Calculated properties

| Formula | Symmetry | System | Theory | Result |
|---|---|---|---|---|
| SnMnSr<sub>2</sub>O<sub>6</sub> | I4/m | biaxial ε<sub>∥</sub> = +2.4%, (001) plane | LDA+U | largest spin moment on one atom 2.875 μB |
| PbCdF<sub>6</sub> | R-3 | - | optB88-vdW | calculated band gap 2.38 eV |
| TiCaK<sub>2</sub>S<sub>4</sub> | P2/m | - | r²SCAN | lowest optical phonon at the zone centre (negative if imaginary) -141.4 cm⁻¹ |
| Sc4In2YN7 | R3m | - | GGA-PBEsol | static permittivity 48.7 |